First-principles data

Q: What does r2SCAN give for the (11-20) HfTiN2 surface (R-3m) (9.3 Å thin film)?
A: The avg. NN distance rNN is 2.097 Å, the film thickness measured between the outermost atomic centers is 7.663 Å and the minimum distance between any two atoms is 2.021 Å.

Task: estimate the HSE06 result for the (010) Ga2AlP2Sb surface (Cm) (8.0 Å thin film).
Answer: avg. NN distance rNN 2.387 Å, film thickness measured between the outermost atomic centers 6.935 Å and minimum distance between any two atoms 2.318 Å

Q: What does PBEsol give for the (100) surface of Cd4ZnSTe4 (Imm2) (8.9 Å film)?
A: The avg. NN distance rNN is 2.639 Å and the minimum distance between any two atoms is 2.477 Å.

Q: What does HSE06 give for the (0001) K2Na2HgAs2 surface (R-3m) (9.4 Å thin film)?
A: The avg. NN distance rNN is 2.916 Å, the film thickness measured between the outermost atomic centers is 7.131 Å and the minimum distance between any two atoms is 2.488 Å.

Task: estimate the r2SCAN result for the (11-20) Ti2InN MAX phase surface (7.6 Å thin film).
Answer: avg. NN distance rNN 2.244 Å, film thickness measured between the outermost atomic centers 6.388 Å and minimum distance between any two atoms 1.947 Å

Task: estimate the r2SCAN result for the (010) ZrMoSi surface (Pnma) (5.2 Å thin film).
Answer: avg. NN distance rNN 2.590 Å, film thickness measured between the outermost atomic centers 3.804 Å and minimum distance between any two atoms 2.506 Å

Q: What does r2SCAN give for the (101) MgHf4In5 surface (P4/mmm) (12.2 Å thin film)?
A: The avg. NN distance rNN is 3.021 Å, the film thickness measured between the outermost atomic centers is 11.39 Å and the minimum distance between any two atoms is 2.912 Å.

Q: What does PBEsol give for the (010) ZrTiMo2C4 surface (C2/m) (6.2 Å thin film)?
A: The avg. NN distance rNN is 2.052 Å, the film thickness measured between the outermost atomic centers is 4.694 Å and the minimum distance between any two atoms is 1.966 Å.